Computed values

| Formula | System | Method | Remark | E_des of the etch product [eV] |
|---|---|---|---|---|
| surface-fluorinated monoclinic HfO₂(1̄11) (F coverage: 18.3 atoms/nm²) | reaction Hf(acnac)* + 3 F* → Hf vacancy + HfF3(acnac)(g) (acnac = 4-iminopent-2-en-2-olate) at a top Hf atom (originally bonded to 6 F; already out on the surface, 6.3 Å from its lattice site), in a rebuilt form of the surface, 1.31 nm² cell | ωB97M-V//r2SCAN+rVV10 | not checked against measurements; the surface has many rebuilt forms, and lower ones may exist; the surface is metastable, as it has a lower form | 3.24 |